Within PET-OMAD-S (machine-learned potential), tetragonal RuPt2Ag (P4/mmm, no. 123) is found to have an E_f of 0.04 eV atom⁻¹.